PBEsol gives Br2O5Ru2Sr3 in I4/mmm, tetragonal (ε_biax = -1.5% in the (001) plane) a density of states within about 0.4 eV of the Fermi level of 0.615 states/eV per atom, an energy relative to the unstrained cell of 3.200 meV/atom and a mean in-plane stress, positive in tension of -1.724 GPa.